Relaxed structures from a DFT study of IrO adsorbed on Ir(100)

They can include metastable forms and reference structures, such as a clean host or a free molecule. Learned potentials proposed many of the starting structures, and made any amorphous part.

A slab (Ir81O), relaxed in rev-vdW-DF2 with the first 48 atoms held:
82
Lattice="10.9144 0 0 0 10.9144 0 0 0 25" pbc="T T F"
Ir 0 0 6
Ir 2.729 0 6
Ir 5.457 0 6
Ir 8.186 0 6
Ir 0 2.729 6
Ir 2.729 2.729 6
Ir 5.457 2.729 6
Ir 8.186 2.729 6
Ir 0 5.457 6
Ir 2.729 5.457 6
Ir 5.457 5.457 6
Ir 8.186 5.457 6
Ir 0 8.186 6
Ir 2.729 8.186 6
Ir 5.457 8.186 6
Ir 8.186 8.186 6
Ir 1.364 1.364 7.929
Ir 4.093 1.364 7.929
Ir 6.822 1.364 7.929
Ir 9.55 1.364 7.929
Ir 1.364 4.093 7.929
Ir 4.093 4.093 7.929
Ir 6.822 4.093 7.929
Ir 9.55 4.093 7.929
Ir 1.364 6.822 7.929
Ir 4.093 6.822 7.929
Ir 6.822 6.822 7.929
Ir 9.55 6.822 7.929
Ir 1.364 9.55 7.929
Ir 4.093 9.55 7.929
Ir 6.822 9.55 7.929
Ir 9.55 9.55 7.929
Ir 0 0 9.859
Ir 2.729 0 9.859
Ir 5.457 0 9.859
Ir 8.186 0 9.859
Ir 0 2.729 9.859
Ir 2.729 2.729 9.859
Ir 5.457 2.729 9.859
Ir 8.186 2.729 9.859
Ir 0 5.457 9.859
Ir 2.729 5.457 9.859
Ir 5.457 5.457 9.859
Ir 8.186 5.457 9.859
Ir 0 8.186 9.859
Ir 2.729 8.186 9.859
Ir 5.457 8.186 9.859
Ir 8.186 8.186 9.859
Ir 1.364 1.365 11.822
Ir 4.095 1.363 11.812
Ir 6.822 1.365 11.815
Ir 9.549 1.363 11.812
Ir 1.364 4.093 11.822
Ir 4.092 4.093 11.822
Ir 6.822 4.093 11.822
Ir 9.551 4.093 11.822
Ir 1.364 6.821 11.822
Ir 4.095 6.823 11.812
Ir 6.822 6.82 11.815
Ir 9.549 6.823 11.812
Ir 1.364 9.55 11.822
Ir 4.092 9.55 11.815
Ir 6.822 9.55 11.815
Ir 9.551 9.55 11.815
Ir 2.734 -0.001 13.637
Ir 10.91 -0.001 13.637
Ir 5.458 2.724 13.638
Ir 8.185 2.724 13.637
Ir 5.458 5.462 13.638
Ir 8.185 5.462 13.637
Ir 2.734 8.186 13.638
Ir 5.46 8.188 13.637
Ir 8.183 8.188 13.637
Ir 10.909 8.186 13.637
Ir 5.46 10.912 13.637
Ir 8.183 10.912 13.637
Ir 2.747 2.71 13.704
Ir 10.896 2.71 13.705
Ir 2.747 5.476 13.704
Ir 10.896 5.476 13.704
Ir 1.364 4.092 15.359
O 1.363 4.091 17.061

A slab (Ir81O), relaxed in rev-vdW-DF2 with the first 48 atoms held:
82
Lattice="10.9144 0 0 0 10.9144 0 0 0 25" pbc="T T F"
Ir 0 0 6
Ir 2.729 0 6
Ir 5.457 0 6
Ir 8.186 0 6
Ir 0 2.729 6
Ir 2.729 2.729 6
Ir 5.457 2.729 6
Ir 8.186 2.729 6
Ir 0 5.457 6
Ir 2.729 5.457 6
Ir 5.457 5.457 6
Ir 8.186 5.457 6
Ir 0 8.186 6
Ir 2.729 8.186 6
Ir 5.457 8.186 6
Ir 8.186 8.186 6
Ir 1.364 1.364 7.929
Ir 4.093 1.364 7.929
Ir 6.822 1.364 7.929
Ir 9.55 1.364 7.929
Ir 1.364 4.093 7.929
Ir 4.093 4.093 7.929
Ir 6.822 4.093 7.929
Ir 9.55 4.093 7.929
Ir 1.364 6.822 7.929
Ir 4.093 6.822 7.929
Ir 6.822 6.822 7.929
Ir 9.55 6.822 7.929
Ir 1.364 9.55 7.929
Ir 4.093 9.55 7.929
Ir 6.822 9.55 7.929
Ir 9.55 9.55 7.929
Ir 0 0 9.859
Ir 2.729 0 9.859
Ir 5.457 0 9.859
Ir 8.186 0 9.859
Ir 0 2.729 9.859
Ir 2.729 2.729 9.859
Ir 5.457 2.729 9.859
Ir 8.186 2.729 9.859
Ir 0 5.457 9.859
Ir 2.729 5.457 9.859
Ir 5.457 5.457 9.859
Ir 8.186 5.457 9.859
Ir 0 8.186 9.859
Ir 2.729 8.186 9.859
Ir 5.457 8.186 9.859
Ir 8.186 8.186 9.859
Ir 1.364 1.363 11.807
Ir 4.081 1.36 11.797
Ir 6.822 1.355 11.803
Ir 9.562 1.359 11.797
Ir 1.364 4.09 11.81
Ir 4.103 4.101 11.831
Ir 6.822 4.077 11.826
Ir 9.54 4.101 11.831
Ir 1.364 6.818 11.818
Ir 4.106 6.811 11.849
Ir 6.822 6.826 11.82
Ir 9.537 6.811 11.849
Ir 1.364 9.549 11.801
Ir 4.089 9.538 11.808
Ir 9.554 9.538 11.808
Ir 6.822 9.554 11.799
Ir 5.447 0.001 13.621
Ir 8.196 0.001 13.622
Ir 0.007 2.717 13.634
Ir 2.722 2.717 13.634
Ir 5.44 2.668 13.625
Ir 8.203 2.668 13.625
Ir 0.014 5.444 13.64
Ir 2.715 5.444 13.641
Ir 0.011 8.199 13.637
Ir 2.717 8.199 13.637
Ir 0.006 10.913 13.63
Ir 2.723 10.913 13.63
Ir 5.421 8.259 13.706
Ir 8.223 8.259 13.706
Ir 5.386 5.387 13.786
Ir 8.258 5.387 13.786
O 6.822 5.013 15.219
Ir 6.822 6.988 15.313
